Computed values

Task: estimate the DFT (PBE) result for purple plague (AuAl2) (Fm-3m) (+1.5% uniaxial strain along [001]).
Answer: density of states N(E) averaged over approximately EF ± 0.2 eV 0.308 states/eV per atom, average Fermi velocity 10.81 10⁵ m/s, strain-induced change in total energy 0.896 meV atom⁻¹ and uniaxial stress (+ tensile, − compressive) 1.006 GPa

Q: What does HSEsol give for ordered Hf₀.₂₅Zr₀.₂₅Ti₀.₅O₂ (Pm)?
A: The calculated smallest valence-to-conduction band gap at the same k-point is 4.609 eV.